DFT results

* Si, substitutional platinum dopant (Pt_Si), charge +1, spin 1/2, about C3v symmetry, nucleus: Pt with 4 Si at 2.36 to 2.37 Å, part of the defect, 2.37 Å from the atom with the most spin: HSE (remark: transition-metal guests' couplings missed their lab check; much of the isotropic part may be the PAW potential's error; the orbital term is left out, and may be large) isotropic ¹⁹⁵Pt hyperfine coupling a -266 MHz
* β-Si3N4, platinum dopant on a silicon site (Pt_Si), charge +1, spin 1/2, about Cs symmetry, nucleus: Pt with 4 N at 1.84 to 2.00 Å, part of the defect and with the most spin: PBEsol on HSE06 geometries (remark: transition-metal guests' couplings missed their lab check; much of the isotropic part may be the PAW potential's error; the orbital term is left out, and may be large) isotropic ¹⁹⁵Pt hyperfine coupling a -473 MHz